Computed values

Q: What does r2SCAN+rVV10 give for a single N2 molecule on a free-standing h-BN monolayer with a pore formed by removing one six-membered ring and passivating each of the 6 edge atoms with one H (remark: r2SCAN+rVV10 missed its lab check on the few such cases measured)?
A: The energy relative to the free gas (at the transition state for passing through) is 1.47 eV, the adsorption energy (in its physisorption well, negative if bound) is -0.107 eV and the barrier to pass through the sheet from its physisorption well is 1.58 eV.

Q: What does HSE06-D3(BJ) on r2SCAN+rVV10 geometries give for one HCl molecule on free-standing graphene with a ten-atom hole (two fused rings) whose 8 rim atoms each carry one H (remark: r2SCAN+rVV10 missed its lab check on the few such cases measured; partly strain, at r2SCAN+rVV10's lattice constant)?
A: The energy relative to the free gas (at the transition state for passing through) is 0.30 eV and the barrier to pass through the sheet from its physisorption well is 0.53 eV.